Q: What does r²SCANh give for MgCa4S5 (I4/mmm)?
A: The calculated minimum direct band gap is 3.41 eV, the volumetric mass density is 2.59 g/cc and the energy relative to the most stable decomposition products is 36 meV/atom.

Q: What does DD-RSH-CAM with spin-orbit coupling give for HP-Bi2O3 (P31c)?
A: The calculated E_g is 3.0 eV.
In experiments on Bi2O3 (phase not stated), the band gap is 2.8 eV (n-type).

Task: estimate the r²SCAN, from the optical spectrum result for Y2H3F (Pn-3m).
Answer: Drude plasma energy ħω_p 3.75 eV

Q: What does Boltzmann equation in the hybrid HSE06 give for scheelite-type ScLiF4 (temperature: 300)?
A: The orientation-averaged phonon thermal conductivity at 300 K calculated with the HSE06 hybrid functional is 4.4 W/m-K, the κ_L along the lowest-κ direction at 300 K (HSE06, BTE) is 4.38 W/m-K, the HSE06 Boltzmann-transport lattice thermal conductivity anisotropy (highest/lowest direction) at 300 K is 1.02, the mean ratio of phonon linewidth to phonon frequency at 300 K from the Boltzmann equation with HSE06 force constants is 3.76 % and the relative coherence contribution to the lattice thermal conductivity at 300 K (BTE, HSE06) is 20.25 %.

Task: estimate the r²SCAN result for a ZnCuLuAs2(102) slab (Pnma).
Answer: surface energy 0.8 J/m^2

Task: estimate the PBEsol result for Al2Y6O (Fm-3m).
Answer: G 42 GPa and modulus of elasticity in tension 105 GPa

Task: estimate the r²SCAN+rVV10 result for alpha-MoHg2O4.
Answer: magnetic moment per atom 0.0 μB/atom

Q: What does r²SCAN+U give for Cu2BiO4 (P2/m)?
A: The G is 28 GPa and the modulus of elasticity in tension is 71 GPa.